Formula; Symmetry; Case; Method; Remark; Result
Mg2AuGa3; Pmm2, No. 25; -; PBEsol; -; average volume per atom 17.9 Å^3/atom
CaFeOS; P2_1, No. 4; -; BLYP+U; -; maximum site-projected spin moment 3.642 μ_B
RbMgBi; P4/nmm; -1.5% biaxial strain in the (110) plane; B1WC; without LO-TO splitting; highest-frequency Γ mode without LO–TO splitting 252 cm⁻¹
InGa5As6; Pmm2, No. 25; -; PBEsol; -; "lowest zone-center optical phonon frequency (negative if imaginary) 46.97 cm⁻¹; directionally averaged lattice thermal conductivity κL at room temperature 18.53 W/mK; average κL at room temperature (isotopically pure) 18.68 W/mK"